{"compound": "Li2YRhO4", "space_group": "P2/m", "method": "PBEsol", "elastic Debye temperature [K]": 471.2}
{"compound": "Mg2Cd3Se3Te2", "space_group": "R3m", "system": "-2.4% uniaxial strain along [0001]", "method": "HSE06", "remark": "without LO-TO splitting", "highest zone-center phonon [cm⁻¹]": 318}
{"compound": "SrMg2Ti2O7", "space_group": "Imm2", "method": "AK13", "calculated smallest direct gap [eV]": 3.311}
{"compound": "In4Si3GeO14", "space_group": "P1", "method": "PBEsol", "remark": "doubtful: the cell isn't fully relaxed", "electron effective mass [electron masses]": 0.32}
{"compound": "B5N2P2As", "space_group": "I-4m2", "system": "at 5 GPa", "method": "PET-OMat-S (machine-learned potential)", "remark": "without LO-TO splitting", "highest zone-center phonon [cm⁻¹]": 932}
{"compound": "SnSc4S7", "space_group": "P-3m1", "method": "vdW-DF2", "formation energy [eV per atom]": -1.81}
{"compound": "Mg2PtAg", "space_group": "Fm-3m", "method": "HSE12s", "calculated band gap [eV]": 0.00}
{"compound": "CaZnAl4", "space_group": "F-43m", "method": "revTPSS", "density of states within about 0.2 eV of the Fermi level [states/eV per atom]": 0.463}
{"compound": "Sc3GaN4", "space_group": "Cmmm", "system": "-0.5% biaxial strain in the (010) plane", "method": "PET-OMAD-S (machine-learned potential)", "volume [Å³ per atom]": 10.7}
{"compound": "Ba2ZnF6", "space_group": "P-3m1", "system": "+0.75% uniaxial strain along [0001]", "method": "SevenNet-0 (machine-learned potential)", "energy relative to the unstrained cell [meV/atom]": 0.181, "uniaxial stress, positive in tension [GPa]": 0.508}
{"compound": "Sr4CdO5", "space_group": "I4/mmm", "method": "PBEsol", "shear modulus (Hill average) [GPa]": 57.18, "Young's modulus (Hill average) [GPa]": 143.4, "elastic constant C11 [GPa]": 168.0, "elastic constant C12 [GPa]": 65.02, "elastic constant C13 [GPa]": 54.84}
{"compound": "ordered SnGe1.5Si0.5N4", "space_group": "R3m", "system": "+0.75% uniaxial strain along [0001]", "method": "r2SCAN", "volume [Å³ per atom]": 10.8}